Computed values

| formula | case | theory | remark | core-level Hf 4f7/2 binding energy (from the vacuum level of the adsorbate-free surface, calibrated to one measured line) [eV] |
|---|---|---|---|---|
| bare monoclinic HfO2(001) | surface Hf atom (bonded to 4 O, and to S of the adsorbate; 0.8 Å below the adsorbate-free surface's top heavy atom) beside reacted H2S (split into SH (on Hf) and H (on O)), coverage 0.95 per nm² | r2SCAN ΔSCF on r2SCAN+rVV10 geometries | its lab check passed, but had no case like this; the surface is metastable, as it has a lower form; its calibration, in a metal, may not carry over; other products may be lower; less sure for a transition metal in a compound | 21.89 |
| amorphous SiO<sub>2</sub> bearing 4.1 silicon-bound CH<sub>3</sub> groups per square nanometer | Hf atom (in a molecule with no bond to the surface; bonded to 4 N) of intact adsorbed Hf(NEtMe)4, coverage 0.69 per nm² | PBEsol ΔSCF on r2SCAN+rVV10 geometries | its lab check passed, but had no case like this; one small patch, and a learned potential made the glass; its calibration, in a metal, may not carry over; less sure for a transition metal in a compound | 19.19 |
| β-Si3N4(10-10) with 4.5 NH2 and 4.5 NH per nm² | Hf atom (in C6H18HfN3; bonded to 3 N, and to 2 N of the surface) of the adsorbed product of the step N-H* + Hf(NMe2)4 → N-Hf(NMe2)3* + HNMe2, coverage 0.76 per nm² | r2SCAN ΔSCF on r2SCAN+rVV10 geometries | its lab check passed, but had no case like this; its calibration, in a metal, may not carry over; the product may have lower forms; less sure for a transition metal in a compound | 19.27 |